DFT results

## slab model of the orthorhombic Pbcn ZrO2 (111) surface (free-standing, 8 cation layers), indexed on a 5.0 × 5.6 × 5.2 Å cell, bare
one-shot HSE06 on r2SCAN+rVV10 orbitals and geometries results
remark: not checked against measurements; the Pbcn crystal isn't quite a minimum; it may have no barrier to the lower form; only metastable; the k-mesh can miss a band edge
ionisation energy I (mean of top and bottom faces): 7.79 eV
electron affinity averaged over both surfaces: 2.12 eV
calculated band gap Eg (counting any surface states): 5.68 eV

## a free-standing (112) film of 8 cation layers cut from tetragonal (P42/nmc) Hf0.5Zr0.5O2, indexed on a 3.6 × 3.6 × 5.2 Å cell, Hf and Zr in alternate planes, at +1.5% biaxial strain, bare
HSE06 on r2SCAN+rVV10 geometries results
remark: this method missed its lab check; it may have no barrier to the lower form; only metastable; the k-mesh can miss a band edge
mean bulk-based ionization potential (IP) of the top and bottom surfaces: 7.83 eV

## a free-standing (110) film of 3 cation layers cut from polar orthorhombic (Pca21) HfO2, polar axis c, bare
HSE06 on r2SCAN+rVV10 geometries results
remark: not checked against measurements; it may have no barrier to the lower form; only metastable; the k-mesh can miss a band edge
ionisation energy I (mean of top and bottom faces): 5.81 eV
electron affinity averaged over both surfaces: 1.73 eV
calculated band gap Eg (counting any surface states): 4.08 eV